gas-phase dissociative ionization TeH(hmds) + e⁻ → TeH + hmds⁺ (rearranged) + 2 e⁻, hmds: bis(trimethylsilyl)amido by B2GP-PLYP-D3(BJ)//ωB97X-D3(BJ) (remark: not checked against measurements) => thermochemical threshold E$_{th}$(0 K) 7.94 eV
reaction WClBr$_{4}$(g) + e⁻ → WClBr$_{3}$⁺(g) + Br(g) + 2e⁻ by CCSD(T)//ωB97X-D3(BJ) (remark: not checked against measurements; some of this molecule's thresholds have a large triples correction) => thermochemical threshold E$_{th}$(0 K) 9.90 eV
the gas-phase dissociative ionization e⁻ + CoCp(NMe3) → CoCp + NMe3⁺ + 2 e⁻ by B2GP-PLYP-D3(BJ)//ωB97X-D3(BJ) (remark: not checked against measurements) => thermochemical threshold E$_{th}$(0 K) 9.22 eV
gas-phase dissociative ionization e⁻ + IrCp(vtms) → IrCp + SiMe3(vinyl)⁺ + 2 e⁻, vtms: vinyltrimethylsilane by r²SCAN-D4//ωB97X-D3(BJ) (remark: not checked against measurements) => thermochemical threshold E$_{th}$(0 K) 12.24 eV
gas-phase ion-pair formation e⁻ + TeH(SMe) → TeH⁻ + SMe⁺ (rearranged) + e⁻ by r²SCAN-D4//ωB97X-D3(BJ) (remark: not checked against measurements) => thermochemical threshold E$_{th}$(0 K) 8.00 eV
gas-phase dissociative electron capture by Cu(O$_{2}$CH)$_{2}$ to give O$_{2}$CH and the rearranged Cu(O$_{2}$CH)⁻ anion by CCSD(T)//ωB97X-D3(BJ) (remark: not checked against measurements) => thermochemical threshold E$_{th}$(0 K) 2.56 eV
fragmentation of gaseous MgCl(NiPr$_{2}$) into MgCl and NiPr$_{2}$⁻ upon electron capture by r²SCAN-D4//ωB97X-D3(BJ) (remark: not checked against measurements) => thermochemical threshold E$_{th}$(0 K) 2.16 eV
the gas-phase ion-pair formation e⁻ + Ru(CO)2(tBu-dad) → Ru(CO)(tBu-dad)⁻ + CO⁺ + e⁻, tBu-dad: 1,4-di-tert-butyl-1,4-diazabutadiene by r²SCAN-D4//ωB97X-D3(BJ) (remark: not checked against measurements; a ground state's spin is unsure) => thermochemical threshold E$_{th}$(0 K) 14.95 eV
[M − C3H7]⁺ formation by electron-impact dissociative ionization of gas-phase M = Y(i-C3H7)Cl$_{2}$, e⁻ + M → YCl$_{2}$⁺ + •CH(CH3)2 + 2 e⁻ by B2GP-PLYP-D3(BJ)//ωB97X-D3(BJ) (remark: not checked against measurements) => thermochemical threshold E$_{th}$(0 K) 9.17 eV
gas-phase dissociative ionization e⁻ + GeMe(NMe2) → GeMe + NMe2⁺ (rearranged) + 2 e⁻ by CCSD(T)//ωB97X-D3(BJ) (remark: not checked against measurements) => thermochemical threshold E$_{th}$(0 K) 9.13 eV
the gas-phase ion-pair formation e⁻ + Mg(OiPr)2 → Mg(OiPr)⁻ + OiPr⁺ (rearranged) + e⁻ by r²SCAN-D4//ωB97X-D3(BJ) (remark: not checked against measurements) => thermochemical threshold E$_{th}$(0 K) 8.39 eV
gas-phase dissociative electron attachment e⁻ + VH(NHMe)3 → VH(NHMe)2⁻ + NHMe by CCSD(T)//ωB97X-D3(BJ) (remark: not checked against measurements; a large triples correction) => thermochemical threshold E$_{th}$(0 K) 2.78 eV
gas-phase dissociative ionization e⁻ + SeCl(NEt2) → Se(NEt2) + Cl⁺ + 2 e⁻ by B2GP-PLYP-D3(BJ)//ωB97X-D3(BJ) (remark: not checked against measurements) => thermochemical threshold E$_{th}$(0 K) 15.35 eV
gas-phase dissociative electron attachment e⁻ + SbH2(NHtBu) → SbH2 + NHtBu⁻ by PBE0-D3(BJ)//ωB97X-D3(BJ) (remark: not checked against measurements) => thermochemical threshold E$_{th}$(0 K) 1.64 eV
gas-phase ion-pair formation e⁻ + Co(tBu-dad)2 → Co(tBu-dad)⁺ + tBu-dad⁻ + e⁻, tBu-dad: 1,4-di-tert-butyl-1,4-diazabutadiene by B2GP-PLYP-D3(BJ)//ωB97X-D3(BJ) (remark: not checked against measurements) => thermochemical threshold E$_{th}$(0 K) 8.10 eV
the gas-phase dissociative ionization e⁻ + ScCl2(NMe2) → ScCl2 + NMe2⁺ (rearranged) + 2 e⁻ by B2GP-PLYP-D3(BJ)//ωB97X-D3(BJ) (remark: not checked against measurements) => thermochemical threshold E$_{th}$(0 K) 9.85 eV